Formula; System; Method; Remark; Initial-state O 1s binding-energy shift (relative to its element's mean in the defect-free film) [eV]; Initial-state O 1s binding-energy shift (relative to the same atom without the defect) [eV]
a-InGaZnO (In:Ga:Zn = 2:3:1); "O atom (bonded to 1 In, 2 Ga and 1 Zn; 3.48 Å from the defect) at an O vacancy holding two H (charge 0; as two H on metals; the missing O was bonded to 2 In, 1 Ga and 1 Zn; nearest metals In at 1.8 Å, Ga at 2.1 Å, Zn at 2.4 Å, In at 2.4 Å and In at 3.4 Å)"; r2SCAN meta-GGA; "not checked against measurements; a learned potential made the glass; with the core hole its sign may differ"; 0.00; -0.06
amorphous InGaZnO4 (cooled at 270 K/ps); "O atom (bonded to 3 In; 2.24 Å from the defect) at an O vacancy holding one H (charge -1; as H on metal; the missing O was bonded to 2 In and 1 Ga; nearest metals Zn at 1.7 Å, In at 2.0 Å, In at 2.5 Å, Zn at 3.0 Å and Ga at 3.5 Å)"; r2SCAN meta-GGA; "not checked against measurements; a learned potential made the glass; it may ionize in a larger cell; metals trap two of the electrons, and in HSE06 such forms are almost never as stable as charge +1; without the cell's charged background, about 0.2 eV higher per unit of positive charge; with the core hole its sign may differ"; -0.10; -0.08
a-InGaZnO (In:Ga:Zn = 3:1:2); "O atom (bonded to 4 In; 3.10 Å from the defect) at an O vacancy holding one H (charge -1; as H on metal; the missing O was bonded to 3 In and 1 Zn; nearest metals In at 1.7 Å, In at 2.1 Å, In at 2.5 Å, In at 2.7 Å and Zn at 3.7 Å)"; r2SCAN meta-GGA; "not checked against measurements; a learned potential made the glass; it may ionize in a larger cell; metals trap two of the electrons, and in HSE06 such forms are almost never as stable as charge +1; without the cell's charged background, about 0.2 eV higher per unit of positive charge; with the core hole its sign may differ"; 0.28; 0.16
a-InGaZnO (In:Ga:Zn = 2:1:2); "O atom (bonded to 1 In and 3 Zn; 3.34 Å from the defect) at an O vacancy (charge +2; the missing O was bonded to 1 In, 1 Ga and 1 Zn; nearest metals Zn at 2.3 Å, Ga at 2.7 Å, In at 3.0 Å, In at 3.1 Å and Ga at 3.4 Å)"; r2SCAN meta-GGA; "not checked against measurements; a learned potential made the glass; without the cell's charged background, about 0.2 eV higher per unit of positive charge; with the core hole its sign may differ"; 0.19; 0.13
amorphous In-Zn-O with In:Zn = 5:1; "O atom (bonded to 2 In and 1 Zn; to 3 In and 1 Zn without the defect; 3.38 Å from the defect) at an O vacancy (charge 0; the missing O was bonded to 4 In; nearest metals In at 2.0 Å, In at 2.1 Å, In at 2.3 Å, In at 2.4 Å and In at 3.5 Å)"; r2SCAN meta-GGA; "not checked against measurements; a learned potential made the glass; it may ionize in a larger cell; with the core hole its sign may differ"; -0.54; -0.42
a-InGaZnO (In:Ga:Zn = 3:1:1); "O atom (neighbours Ga at 1.92 Å (which has 4 O), Zn at 1.99 Å (4 O), In at 2.15 Å (5 O), In at 2.48 Å (6 O); 2.55 Å from the defect) at an O vacancy (charge 0; the missing O was bonded to 2 In, 1 Ga and 1 Zn; nearest metals In at 1.4 Å, Ga at 1.7 Å, Zn at 2.5 Å, In at 2.5 Å and In at 3.7 Å)"; r2SCAN meta-GGA; "not checked against measurements; a learned potential made the glass; with the core hole its sign may differ"; 0.33; 0.56
amorphous In-Ga oxide (In:Ga = 1:1); "O atom (bonded to 2 In and 1 Ga; to 3 In and 1 Ga without the defect; 2.73 Å from the defect) at interstitial H (charge -1; as H on metal; nearest metals In at 1.9 Å, In at 2.0 Å, Ga at 2.6 Å, In at 2.9 Å and Ga at 3.4 Å)"; r2SCAN meta-GGA; "not checked against measurements; a learned potential made the glass; usually not the lowest form at this charge; includes a lasting rearrangement of the glass; without the cell's charged background, about 0.2 eV higher per unit of positive charge; with the core hole its sign may differ"; 0.20; -0.24
a-InGaZnO (In:Ga:Zn = 4:2:3); "O atom (bonded to 2 In and 1 Zn; to 2 In and 2 Zn without the defect; 2.23 Å from the defect) at interstitial H (charge -1; as a hydroxyl; nearest metals Zn at 2.3 Å, Zn at 2.3 Å, Zn at 2.5 Å, In at 2.7 Å and In at 3.1 Å)"; r2SCAN meta-GGA; "not checked against measurements; a learned potential made the glass; it may ionize in a larger cell; metals trap two of the electrons, and in HSE06 such forms are almost never as stable as charge +1; without the cell's charged background, about 0.2 eV higher per unit of positive charge; with the core hole its sign may differ"; -0.83; -1.18
amorphous Ga-Zn-O with Ga:Zn = 5:1; "O atom (bonded to 4 Ga; 2.98 Å from the defect) at an O vacancy holding one H (charge -1; as H on metal; the missing O was bonded to 2 Ga and 1 Zn; nearest metals Ga at 1.2 Å, Ga at 1.8 Å, Zn at 2.5 Å, Ga at 3.3 Å and Ga at 3.3 Å)"; r2SCAN meta-GGA; "not checked against measurements; a learned potential made the glass; metals trap two of the electrons, and in HSE06 such forms are almost never as stable as charge +1; without the cell's charged background, about 0.2 eV higher per unit of positive charge; with the core hole its sign may differ"; -0.17; -0.43
a-InGaZnO (In:Ga:Zn = 1:3:6); "O atom (bonded to 2 Ga and 2 Zn; 3.25 Å from the defect) at an O vacancy holding two H (charge +2; as one H on metal and a hydroxyl; the missing O was bonded to 1 In, 1 Ga and 2 Zn; nearest metals Ga at 1.9 Å, Zn at 2.0 Å, Zn at 2.2 Å, In at 3.1 Å and Ga at 3.5 Å)"; r2SCAN meta-GGA; "not checked against measurements; a learned potential made the glass; without the cell's charged background, about 0.2 eV higher per unit of positive charge; with the core hole its sign may differ"; 0.70; 0.13
a-InGaZnO (In:Ga:Zn = 3:2:1); "O atom (bonded to 1 In, 2 Ga and 1 Zn; 3.68 Å from the defect) at an O vacancy holding one H (charge +1; as H on metal; the missing O was bonded to 2 In and 1 Zn; nearest metals In at 1.9 Å, Zn at 2.3 Å, In at 2.6 Å, Ga at 2.9 Å and Ga at 3.3 Å)"; r2SCAN meta-GGA; "not checked against measurements; a learned potential made the glass; includes a lasting rearrangement of the glass; without the cell's charged background, about 0.2 eV higher per unit of positive charge; with the core hole its sign may differ"; 0.93; 0.40
a-InGaZnO (In:Ga:Zn = 1:3:2); "O atom (bonded to 1 In, 1 Ga and 1 Zn; 3.24 Å from the defect) at an O vacancy holding one H (charge -1; as H on metal; the missing O was bonded to 1 In and 2 Ga; nearest metals Ga at 1.5 Å, Ga at 1.7 Å, In at 2.7 Å, Zn at 3.1 Å and In at 3.5 Å)"; r2SCAN meta-GGA; "not checked against measurements; a learned potential made the glass; metals trap two of the electrons, and in HSE06 such forms are almost never as stable as charge +1; without the cell's charged background, about 0.2 eV higher per unit of positive charge; with the core hole its sign may differ"; -0.10; -0.23
amorphous In-Ga-O with In:Ga = 3:1; "O atom (bonded to 2 In and 1 Ga; 3.67 Å from the defect) at interstitial H (charge +1; as a hydroxyl; nearest metals In at 2.5 Å, In at 2.7 Å, In at 2.7 Å, In at 2.9 Å and In at 3.0 Å)"; r2SCAN meta-GGA; "not checked against measurements; a learned potential made the glass; includes a lasting rearrangement of the glass; without the cell's charged background, about 0.2 eV higher per unit of positive charge; with the core hole its sign may differ"; 0.07; 0.18
amorphous In2O3 (a-In2O3); "O atom (bonded to 4 In; 2.96 Å from the defect) at interstitial H (charge -1; as H on metal; nearest metals In at 1.7 Å, In at 2.0 Å, In at 3.0 Å, In at 3.1 Å and In at 3.1 Å)"; r2SCAN meta-GGA; "not checked against measurements; a learned potential made the glass; usually not the lowest form at this charge; includes a lasting rearrangement of the glass; without the cell's charged background, about 0.2 eV higher per unit of positive charge; with the core hole its sign may differ"; 0.06; -0.16
amorphous In-Zn-O with In:Zn = 2:1; "O atom (bonded to 4 In; 3.27 Å from the defect) at interstitial H (charge +1; as a hydroxyl; nearest metals Zn at 2.7 Å, In at 2.7 Å, In at 2.9 Å, Zn at 3.0 Å and In at 3.2 Å)"; r2SCAN meta-GGA; "not checked against measurements; a learned potential made the glass; without the cell's charged background, about 0.2 eV higher per unit of positive charge; with the core hole its sign may differ"; 0.30; 0.03
a-InGaZnO (In:Ga:Zn = 2:2:1); "O atom (bonded to 1 In, 1 Ga and 1 Zn; 3.74 Å from the defect) at interstitial H (charge -1; as a hydroxyl; nearest metals Ga at 2.4 Å, In at 2.4 Å, Zn at 2.5 Å, Zn at 2.7 Å and In at 3.1 Å)"; r2SCAN meta-GGA; "not checked against measurements; a learned potential made the glass; metals trap two of the electrons, and in HSE06 such forms are almost never as stable as charge +1; includes a lasting rearrangement of the glass; without the cell's charged background, about 0.2 eV higher per unit of positive charge; with the core hole its sign may differ"; 0.24; -0.04